Calculated properties

monoclinic ZrO₂, Cl_O-Ge_Zr complex, charge +1, on the O site with 3 Zr at 2.05 to 2.16 Å, atom: O with 1 Ge at 1.83 Å and 3 Zr at 2.13 to 2.30 Å, 1.8 Å from the defect
functional: PBEsol ΔSCF on r²SCAN geometries
remark: such values missed their lab check
oxygen 1s core-electron binding energy minus its value at the same site in the defect-free lattice: 0.92 eV
O 1s XPS chemical shift vs. the mean of all oxygen sites in the defect-free crystal: 1.14 eV

amorphous ternary oxide containing indium and gallium in a mole ratio of 1 to 1, O atom (neighbours Ga at 1.83 Å (which has 4 O), Ga at 1.83 Å (4 O), In at 2.11 Å (6 O)), non-defective cell, melt-quench realization 1
functional: HSE06 ΔSCF on r²SCAN geometries
remark: not checked against measurements; a learned potential made the glass
O 1s core-level binding energy shift relative to the O average in the defect-free film: 1.09 eV

non-crystalline In–Ga–Zn oxide with [In]:[Ga]:[Zn] = 1:1:2, O atom (neighbours Ga at 1.92 Å (which has 4 O), Ga at 1.99 Å (4 O), In at 2.10 Å (5 O), Zn at 2.32 Å (4 O); 3.8 Å from the defect) at an O vacancy (charge +2; the missing O was bonded to 2 Ga and 1 Zn; nearest metals Zn at 1.9 Å, Ga at 2.2 Å, Zn at 2.5 Å, Zn at 2.6 Å and Ga at 2.9 Å)
functional: HSE06 ΔSCF on r²SCAN geometries
remark: not checked against measurements; a learned potential made the glass; includes a lasting rearrangement of the glass; without the cell's charged background, about 0.2 eV higher per unit of positive charge
O 1s core-level binding energy shift relative to the O average in the defect-free film: 1.14 eV

Si(001) with an overlayer of SiO₂ (model 3), O atom (bonded to 2 Si at 1.62 to 1.63 Å with an angle of 148°; 3.0 Å from the defect's centre; 1.1 Å into the amorphous SiO2 from the interface) at a Si dangling bond (backed by three Si, a model of the Pb1 centre) with added F (charge 0; 0.2 Å into the Si from the interface) in a stack
functional: PBEsol ΔSCF on HSE06 geometries
remark: atoms' shifts narrowly missed their lab check; one small model of the interface
O 1s core-level shift (CLS) referenced to the same atom in the defect-free cell: -0.09 eV
initial-state part of the defect-induced O 1s BE shift (same atom, with vs. without the defect): -0.13 eV
final-state contribution to the O 1s core-level shift relative to the same atom without the defect: 0.04 eV

non-crystalline In–Ga–Zn oxide with [In]:[Ga]:[Zn] = 2:2:1, O atom (of a hydroxyl; neighbours Ga at 1.92 Å (which has 5 O), In at 2.29 Å (6 O), In at 2.43 Å (5 O); H at 1.004 Å; 1.0 Å from the defect) at interstitial H (charge -1; as a hydroxyl; nearest metals Ga at 2.4 Å, Zn at 2.6 Å, Zn at 2.6 Å, In at 2.8 Å and Ga at 2.9 Å)
functional: LAK ΔSCF on r²SCAN geometries
remark: a learned potential made the glass; it may ionize in a larger cell; metals trap two of the electrons, and in HSE06 such forms are almost never as stable as charge +1; without the cell's charged background, about 0.2 eV higher per unit of positive charge
O 1s core-level binding energy shift relative to the O average in the defect-free film: 1.42 eV

amorphous La2O3 on amorphous HfO2, O atom (bonded to 3 Hf at 1.96 to 2.11 Å; 5.3 Å into the amorphous HfO2 from the interface) in a stack
functional: PBEsol ΔSCF on HSE06 geometries
remark: atoms' shifts narrowly missed their lab check; one small model of the interface; includes this model's interface dipole
O 1s chemical shift from the average binding energy in the bulk-like region of the amorphous La₂O₃: 1.50 eV
O 1s binding-energy shift in the initial-state approximation, referenced to the mean line inside the amorphous La₂O₃ layer: 1.07 eV
total minus initial-state O 1s core-level shift (both relative to the mean line inside the amorphous La₂O₃): 0.43 eV

HfO₂/SiO₂ gate stack on Si(001), O atom (bonded to 3 Hf at 2.08 to 2.16 Å; 4.3 Å into the amorphous HfO2 from the SiO2/HfO2 interface nearest the channel's upper face) in a stack
functional: HSE06 ΔSCF
remark: atoms' shifts narrowly missed their lab check; one small model of the interface; includes this model's interface dipole
ΔEB(O 1s) relative to the average inside the amorphous SiO₂ on the upper channel face: -1.62 eV

amorphous HfO2 on amorphous InGa3Zn2O8, O atom (bonded to 1 Ga at 1.82 Å and 2 Zn at 1.84 to 1.94 Å; 1.3 Å into the amorphous InGa3Zn2O8 from the interface) in a stack
functional: PBEsol ΔSCF on HSE06 geometries
remark: atoms' shifts narrowly missed their lab check; one small model of the interface
O 1s chemical shift from the average binding energy in the bulk-like region of the amorphous InGa₃Zn₂O₈: -0.88 eV
O 1s binding-energy shift in the initial-state approximation, referenced to the mean line inside the amorphous InGa₃Zn₂O₈ layer: -1.02 eV
total minus initial-state O 1s core-level shift (both relative to the mean line inside the amorphous InGa₃Zn₂O₈): 0.14 eV

non-crystalline In–Ga–Zn oxide with [In]:[Ga]:[Zn] = 10:1:1, O atom (of a hydroxyl; neighbours Ga at 2.00 Å (which has 6 O), In at 2.17 Å (4 O); H at 0.970 Å; 0.97 Å from the defect) at interstitial H (charge -1; as a hydroxyl; nearest metals In at 2.6 Å, Ga at 2.6 Å, Ga at 2.8 Å, In at 2.8 Å and In at 3.1 Å)
functional: LAK ΔSCF on r²SCAN geometries
remark: a learned potential made the glass; it may ionize in a larger cell; metals trap two of the electrons, and in HSE06 such forms are almost never as stable as charge +1; includes a lasting rearrangement of the glass; without the cell's charged background, about 0.2 eV higher per unit of positive charge
O 1s core-level binding energy shift relative to the O average in the defect-free film: 1.93 eV

clean RuAl(110), O atom (in C2H5O; bonded to C, and to Al and Ru of the surface) of reacted Si(OEt)4 (split into C6H15O3Si (on Al and Ru) and C2H5O (on Al and Ru)), adsorbate coverage of 1.00 per nm²
functional: PBEsol ΔSCF on r²SCAN+rVV10 geometries
remark: not checked against measurements; other products may be lower
core-level O 1s binding-energy shift (relative to O bonded to C and Si in gaseous Si(OEt)4, after adding the adsorbate-free surface's work function): -1.54 eV

bixbyite In₂O₃, Cd_In, charge -1, on the In site with 6 O at 2.13 to 2.23 Å, atom: O with 3 In at 2.11 to 2.17 Å and 1 Cd at 2.35 Å, 2.3 Å from the defect
functional: PBEsol ΔSCF on r²SCAN geometries
remark: such values missed their lab check
O 1s core-level shift relative to the perfect crystal: -0.62 eV

amorphous InGaZnO4, O atom (neighbours Ga at 1.87 Å (which has 5 O), Zn at 1.91 Å (4 O), In at 2.10 Å (5 O); 2.56 Å from the defect) at interstitial H (charge -1; as H on metal; nearest metals Zn at 1.6 Å, In at 2.0 Å, Zn at 2.5 Å, Zn at 2.5 Å and Ga at 3.0 Å)
functional: HSE06 ΔSCF on r²SCAN geometries
remark: not checked against measurements; a learned potential made the glass; usually not the lowest form at this charge; without the cell's charged background, about 0.2 eV higher per unit of positive charge
O 1s core-level binding energy shift relative to the O average in the defect-free film: -0.46 eV

Al₂O₃/Ga-terminated GaAs(001), O atom (bonded to 1 Al at 1.70 Å and 1 Ga at 1.79 Å with an angle of 121°; 0.4 Å into the GaAs from the interface) in a stack
functional: HSE06 ΔSCF
remark: atoms' shifts narrowly missed their lab check; one small model of the interface; includes this model's interface dipole
O 1s chemical shift from the average binding energy in the bulk-like region of the amorphous Al₂O₃: -2.54 eV

amorphous In-Ga-Zn oxide (In:Ga:Zn = 1:3:2), O atom (neighbours Ga at 1.86 Å (which has 5 O), Zn at 2.00 Å (5 O), In at 2.20 Å (6 O), Zn at 2.40 Å (4 O); 2.91 Å from the defect) at interstitial H (charge -1; as H on metal; nearest metals Zn at 1.6 Å, Ga at 2.2 Å, Zn at 2.7 Å, Ga at 2.9 Å and In at 3.0 Å)
functional: LAK ΔSCF on r²SCAN geometries
remark: not checked against measurements; a learned potential made the glass; usually not the lowest form at this charge; without the cell's charged background, about 0.2 eV higher per unit of positive charge
O 1s core-level binding energy shift relative to the O average in the defect-free film: -0.12 eV

β-Si3N4(0001) with 6.0 NH2 and 6.0 NH per nm², O atom (in a molecule with no bond to the surface; bonded to H and C; donating an H bond to N) of intact adsorbed HCOOH, coverage 0.67 per nm²
functional: HSE06 ΔSCF on r²SCAN+rVV10 geometries
remark: not checked against measurements
XPS chemical shift of O 1s vs. O bonded to H and C in the free HCOOH molecule: -3.69 eV

hydroxylated monoclinic HfO2(-111), with 2.3 terminal OH and 2.3 bridging OH per nm², O atom (in CH3O3S; bonded to S; accepting an H bond from O) of the adsorbed product of the step OH* + MeSO3H → O3SMe* + H2O, coverage 0.76 per nm²
functional: PBEsol ΔSCF on r²SCAN+rVV10 geometries
remark: not checked against measurements; the product may have lower forms
chemical shift ΔEb of the O 1s photoelectron line against S-bonded O in methanesulphonic acid vapour: -1.17 eV